| Compound | Symmetry | Functional | Result |
|---|---|---|---|
| AgZnGaS3 | Cm | r2SCAN meta-GGA | largest linear electro-optic coefficient 4.23 pm/V; max. electro-optic FOM (n³r) 64.0 pm/V; maximum n³r/ε with ε along the applied field 7.11 pm/V |
| cristobalite-type phosphorus oxynitride | I2_12_12_1 | r2SCAN meta-GGA | largest linear electro-optic coefficient 1.72 pm/V; max. electro-optic FOM (n³r) 8.91 pm/V; maximum n³r/ε with ε along the applied field 1.49 pm/V |
| Se2S | P2_1 | r2SCAN and r2SCAN+rVV10 | largest linear electro-optic coefficient 7.11 pm/V; max. electro-optic FOM (n³r) 99.3 pm/V; maximum n³r/ε with ε along the applied field 14.5 pm/V |
| calcium borohydride borate | Cmc2_1 | r2SCAN meta-GGA | largest linear electro-optic coefficient 0.67 pm/V; max. electro-optic FOM (n³r) 3.28 pm/V; maximum n³r/ε with ε along the applied field 0.46 pm/V |
| Ba2ZnSe2F2 | P-4m2 | r2SCAN meta-GGA | largest linear electro-optic coefficient 1.75 pm/V; max. electro-optic FOM (n³r) 18.9 pm/V; maximum n³r/ε with ε along the applied field 1.64 pm/V |
| ZnBe2Te3 | Cc | r2SCAN meta-GGA | largest linear electro-optic coefficient 1.32 pm/V; max. electro-optic FOM (n³r) 25.6 pm/V; maximum n³r/ε with ε along the applied field 2.83 pm/V |
| C4H8ClLiO2 | P212121 | r2SCAN and r2SCAN+rVV10 | largest linear electro-optic coefficient 0.31 pm/V; max. electro-optic FOM (n³r) 1.14 pm/V; maximum n³r/ε with ε along the applied field 0.30 pm/V |
| SrSiP2 | I-42d | r2SCAN meta-GGA | largest linear electro-optic coefficient 3.03 pm/V; max. electro-optic FOM (n³r) 80.8 pm/V; maximum n³r/ε with ε along the applied field 4.47 pm/V |
| alpha-triphosphorus pentanitride | C2/c | r2SCAN meta-GGA | largest linear electro-optic coefficient 0.00 pm/V; max. electro-optic FOM (n³r) 0.00 pm/V; maximum n³r/ε with ε along the applied field 0.00 pm/V |
| mercury telluride | P3_221 | r2SCAN and r2SCAN+rVV10 | largest linear electro-optic coefficient 4.11 pm/V; max. electro-optic FOM (n³r) 218 pm/V; maximum n³r/ε with ε along the applied field 7.69 pm/V |
| Zn4TeSe3 | P-43m | r2SCAN and r2SCAN+rVV10 | largest linear electro-optic coefficient 2.86 pm/V; max. electro-optic FOM (n³r) 50.8 pm/V; maximum n³r/ε with ε along the applied field 5.22 pm/V; refraction index 2.609 |
| indium sulfide | Cmc2_1 | r2SCAN and r2SCAN+rVV10 | largest linear electro-optic coefficient 2.66 pm/V; max. electro-optic FOM (n³r) 33.2 pm/V; maximum n³r/ε with ε along the applied field 2.49 pm/V |